{"compound": "ZnInGaO4", "space_group": "R3m", "system": "Ta on Ga's site, ordered model, charge +2, no free-carrier scattering, 1e20 defects/cm³, averaged over directions", "method": "PBEsol (partly with r2SCAN force constants) + T-matrix and Boltzmann transport", "remark": "the same calculation in r2SCAN missed its lab check on dopants that give free carriers; the defect's scattering is probably a little low; the real, disordered material conducts heat much less well", "κL at 200 K [W/m-K]": 29.6, "κL at 400 K [W/m-K]": 13.8, "κL at 600 K [W/m-K]": 9.02}
{"compound": "2H-AlN", "system": "P substituting for Al, +2 charge state, 1 × 10²⁰ defects per cm³, excluding scattering by free carriers, isotropic average", "method": "PBEsol (partly with r2SCAN force constants) + T-matrix and Boltzmann transport", "remark": "the same calculation in r2SCAN missed its lab check on dopants that give free carriers; the defect's scattering is probably a little low", "κL at 200 K [W/m-K]": 416, "κL at 400 K [W/m-K]": 164, "κL at 600 K [W/m-K]": 104}
{"compound": "zinc-blende InP", "system": "Bi substituting for P, neutral defects at 1e20 cm⁻³", "method": "PBEsol (partly with r2SCAN force constants) + T-matrix and Boltzmann transport", "remark": "the same calculation in r2SCAN missed its lab check", "κL at 200 K [W/m-K]": 25.4, "κL at 400 K [W/m-K]": 14.7, "κL at 600 K [W/m-K]": 10.1}
{"compound": "4H-SiC", "system": "Sn substituting for C, 4H structure, h site of the C sublattice, defect charge +1, 1 unpaired e⁻, 1 × 10^20 defects per cm³, scattering by free carriers omitted, mean over directions", "method": "HSE06 (partly with r2SCAN force constants) + T-matrix and Boltzmann transport", "remark": "the same calculation in r2SCAN missed its lab check on dopants that give free carriers; the defect's scattering is probably a little low; leaves out scattering by the defect's spin or reorientation; rough, as its electronic state depends on the k-points", "κL at 200 K [W/m-K]": 170, "κL at 400 K [W/m-K]": 96.9, "κL at 600 K [W/m-K]": 72.7}
{"compound": "zinc-blende GaAs", "system": "C substituting for Ga, charge state q = 0, spin S = 1/2, defect density 1×10²⁰ cm⁻³", "method": "r2SCAN + T-matrix and Boltzmann transport", "remark": "this method missed its lab check; leaves out scattering by the defect's spin or reorientation; the change in the bonds probably reaches beyond the atoms calculated", "κL at 200 K [W/m-K]": 35.9, "κL at 400 K [W/m-K]": 20.7, "κL at 600 K [W/m-K]": 14.5}